Computed values

According to r2SCAN+rVV10, a neutral potassium monovacancy (V_K) in KF·4H2O (P21/c) has a M_tot(with vacancy) − M_tot(pristine) of 1 μ_B. At the r2SCAN level, Ba3Sc10Ru8 intermetallic (P4/mmm) (remark: the magnetic order is undecided) shows a net spin moment of 0.00 μB per atom. At the r2SCAN level, NaHoTi2O6 (Pmn21) shows a density of 5.79 g/cm^3 and a formation energy with respect to competing phases of 27 meV/atom. At the r2SCAN+rVV10 level, InSe (indium monoselenide) (P-3m1) shows an atomic volume of 29.5 Å³ per atom. At the r2SCAN+rVV10 level, Pd5InAl2 (Pbam) shows an incompressibility of 166 GPa. At the r2SCAN level, potassium gallium selenide (KGaSe2) (C2/c) shows a calculated energy band gap of 2.36 eV. According to r2SCAN, the (100) surface of CaCdHf2O6 (Pmc21) has a γ_surf of 1.27 J/m^2. According to HSE06, Dy3CdO2(BH4)2Br4F (P3) (remark: 4f levels left out) has a calculated energy band gap of 4.68 eV. At the r2SCAN level, CuInPb2 intermetallic (P4/nmm) shows an atomic volume of 25.0 Å³ per atom. According to HSE06, gadolinium copper zinc oxide (Gd7Cu16ZnO32) (P1) has a calculated energy band gap of 1.50 eV. At the r2SCAN+U level, YBi11W4Te4O42 (P1) shows a density of 8.68 g/cm^3 and a formation energy with respect to competing phases of 12 meV/atom. According to r2SCAN+rVV10, the (101) surface of CaY3ZnInSe8 (Pmn21) has a γ_surf of 0.66 J/m^2. According to r2SCAN, potassium lithium gadolinium fluoride (KLiGdF5) (P21/c) (remark: the magnetic order is undecided) has a maximum local magnetic moment of 6.86 μ_B, a spontaneous magnetization of 0.73 T and a min(E_non-FM) − EFM of 0.0 meV per magnetic atom. At the HSE06, as a correction to r2SCAN level, the (001) facet of Ba4Bi2RhIrO10 (C2) (remark: from the mean of two faces 0.7 eV apart) shows a HSE06-calculated ionization energy (IE) of 2.78 eV and an EA (HSE06) of 1.62 eV. At the r2SCAN level, yttrium hafnium germanide (YHfGe) (P4/nmm) shows an atomic volume of 22.8 Å³ per atom. According to r2SCAN, the (211) facet of sulvanite (Cu3VS4) (remark: may be polar) has a γ_surf of 0.73 J/m^2.